## a-ZrSiO4, reaction Si-O + H2 → Si-H + H-O of one molecule with one Si-O bond, at one 1.67 Å bond picked as typical, with the attacked Si bonded to 4 O, and the leaving O to 1 Si and 2 Zr at angles of 126° and 129° to the bond
r2SCAN+rVV10 results
remark: barely checked against measurements; a learned potential made the glass; probably about 0.2 eV too low, to judge by coupled cluster on molecules; the search is unsure in glasses with a metal; includes the molecule's move from another atom, where it may react more easily
ΔE‡ relative to the molecule's lowest minimum beside the bond: 2.33 eV

## α-quartz SiO2(10-10) with 7.6 vicinal silanols per nm², reaction O-H* + WF6 → O-WF5* + HF (first ligand exchange), 1.31 nm² cell
r2SCAN+rVV10 results
remark: this method missed its lab check on barriers
energy barrier measured from the adsorbed state: 0.54 eV
transition-state energy relative to the separated reactants: 0.16 eV
ΔE‡_rev (adsorbed products): 0.07 eV
E_a,overall incl. desorption (largest energy increase from any state to a later one): 0.57 eV

## fluorinated bixbyite In2O3(111), with 3.4 F per nm², ligand transfer F* + Ga(NMe2)3 → NMe2* + GaF(NMe2)2, which hands NMe2 to a top In atom (originally bonded to 3 O and 3 F), 1.78 nm² cell
rev-vdW-DF2//r2SCAN+rVV10 results
remark: r2SCAN+rVV10 missed its lab check on barriers; a higher saddle may lie on the way; the reagent may bind far more strongly at the surface's O
energy barrier from the adsorbed state: 2.06 eV

## Si(100)-(2×1), with one Cl on each dimer atom, etch step (*O)2(*SiCl)SiCl → the surface without it + SiCl2(g) (SiCl2 leaving, with its neighbour's Cl; O inserted in two of its back bonds), 1.18 nm² cell
rev-vdW-DF2//r2SCAN+rVV10 results
remark: r2SCAN+rVV10 missed its lab check on barriers; a spin crossing wasn't calculated; for the first to leave a perfect terrace; its electronic state is in doubt; other bonds change too; the products lie above the transition state; the saddle covers only part of the step
activation energy: 2.56 eV

## hydrogen-passivated silicon (001) 2×1 surface having SB steps with rebonded edge atoms, reaction H* + H* → H2(g) (recombinative desorption) at the two atoms of the upper terrace's last dimer (Si-H and Ge-H), 4.73 nm² cell
r2SCAN+rVV10 results
remark: this method missed its lab check on barriers
activation energy: 2.21 eV
ΔE‡_rev (adsorbed products): 0.45 eV

## bare In0.5Ga0.5As(110), etch step (*As)2(*AsBr)InBr → the surface without it + InBr(g) (InBr leaving; once the site has reacted with 1 Br2), 1.46 nm² cell
r2SCAN+rVV10 results
remark: not checked against measurements; it's only for a move to another site; the alloy is an ordered stand-in; the saddle may be that of another motion
activation energy: 2.16 eV
barrier for the reverse step, starting from the adsorbed products: 0.70 eV
E_a,overall (largest rise from any state to a later one, incl. desorption): 2.74 eV

## otherwise H-covered 4H-SiC(0001), reaction H(g) + NH2* → NH* + H2(g) (abstraction by a radical) at a surface Si atom, a neighbouring Si bears H, 0.98 nm² cell
r2SCAN+rVV10 results
remark: this method missed its lab check on barriers
energy barrier measured from the adsorbed state: 0.60 eV
transition-state energy relative to the separated reactants: 0.51 eV
ΔE‡_rev (adsorbed products): 0.26 eV
E_a,overall incl. desorption (largest energy increase from any state to a later one): 0.60 eV

## a-LaAlO3, reaction Al-O + H2 → Al-H + H-O of one molecule with one Al-O bond, at the bond with the lowest transition state found
r2SCAN on r2SCAN+rVV10 geometries results
remark: barely checked against measurements; a learned potential made the glass; probably about 0.2 eV too low, to judge by coupled cluster on molecules; the search is unsure in glasses with a metal; the molecule may have easier ways to react; the attacked bond doesn't fully break
ΔE‡ relative to the molecule's lowest minimum beside the bond: 0.90 eV